Q: What does HSE06 give for a-ZrO2/a-Al2O3 interface with a nearby oxygen vacancy (a-Al2O3 side, 3.1 Å from interface 2, site with 3 Al nearest neighbors) (remark: one site in one model; a metastable level; the defect moves or rebonds away from this site; not converged with the cell's size; a lower structure may be missing; this method missed its lab check)?
A: The defect level (+2/+1) above EV of a-ZrO2 is 4.81 eV, the trap depth below the conduction band of amorphous ZrO2, +2/+1 transition is 0.25 eV, the defect level (+2/+1) above EV of a-Al2O3 is 4.52 eV and the trap depth below the conduction band of amorphous Al2O3, +2/+1 transition is 0.92 eV.